First-principles data

compound	symmetry	theory	formation energy [eV per atom]
KCo₂(PO₄)₂	#148	r2SCAN meta-GGA	-2.03
Nb₄Au	#69	r2SCAN meta-GGA	-0.08